DFT results

We ran rVV10 on BiAsTe (space group C2/m) (at 1 GPa) (remark: without LO-TO splitting) and found that its maximum zone-center phonon frequency (no LO-TO splitting) is 206 cm⁻¹.
We ran PBEsol on WP₄ (space group C2/m) and found that its lowest zone-center optical phonon frequency (negative if imaginary) is 177.8 cm⁻¹.
We ran BLYP on SrZnC₂O₆ (space group R3̄) (+1.5% biaxial strain in the (10-10) plane, other dimensions held) and found that its strain energy per atom is 2.891 meV atom⁻¹ and its half-trace of the in-plane stress tensor (compression negative) is 2.450 GPa.
We ran r²SCAN on CsCl-type RuSi (space group Pm-3m) and found that its cell parameter a is 2.913 Å, its ρ is 8.676 g/cc and its nearest-neighbor distance averaged over all atoms is 2.523 Å. Measurements on it find a = 2.9 Å (α, CsCl type) and a density of 8.5 g/cm³ (β, B2).
When AgTlGeF6 (space group P312) (-1.5% biaxial strain in the (0001) plane) is calculated with PBEsol (remark: without LO-TO splitting), the maximum zone-center phonon frequency (no LO-TO splitting) is 569 cm⁻¹.
When InGdPtGe₂ (space group I4̄m2) is calculated with AM05+U, the net magnetic moment μ is 1.4 Bohr magnetons per atom.
When Ca₂AgGa (space group P4/mmm) is calculated with MS0, the average DOS within approximately ±0.2 eV of the Fermi level is 0.613 states/eV per atom.
We ran HSE06 on BeAg₂I₄ (space group I4̄2m) and found that its E_f is -0.6 eV atom⁻¹.
We ran TM on IrSi2 (space group Cmce) and found that its volume per atom is 15 Å³/atom.
We ran PBEsol on LaAuMn2 (space group R3m) (remark: not the ground state) and found that its lowest zone-center optical phonon frequency (negative if imaginary) is 39.85 cm⁻¹.
When Ga₃BSb₄ (space group P4̄m2) is calculated with optB88-vdW, the volume per atom is 27 Å³/atom.
When RbBa₂TaO₅ (space group Immm) (-1.6% biaxial strain in the (010) plane) is calculated with PBEsol, the lowest zone-center optical phonon frequency (negative if imaginary) is 54.66 cm⁻¹, the one-third of the trace of the high-frequency dielectric tensor is 4.244 and the direction-averaged n(0) is 2.060.